Computed values

crystal & case & functional & remark & effective correlation energy U [eV] \\
\hline
N_O defect in amorphous InGaZnO$_4$ & nearest neighbors of the original O atom: Ga (1.86 Å), In (2.17 Å), Zn (2.18 Å), Zn (2.19 Å) & DFT (r2SCAN) & a learned potential made the glass; not checked against measurements, and a related check on crystals missed; a single hole may be bound too weakly; one site in one model & -0.06 \\